Formula; Space group; System; Theory; Electronic density of states near the Fermi level (within about 0.2 eV) [states/eV per atom]; E(ε) − E(0) [meV per atom]; Mean in-plane stress σ_∥ (positive = tensile) [GPa]
trigonal Pt2ZrS2Te4; P3m1, #156; +1.5% biaxial strain parallel to (0001); r2SCAN+rVV10; 0.424; 4.471; 1.989